Computed values

Compound; Case; Theory; Remark; Only stable charge state within the gap of amorphous InGaZnO4 [e]
V_O + 2 H near the a-HfO2/a-InGaZnO4 interface; 0.0 Å into the a-HfO2 from interface 1; HSE06; "one site in one model; shallow levels aren't counted; the passivant doesn't stay bonded at the defect; includes a wider rearrangement of the stack; its depth differs with its charge"; 4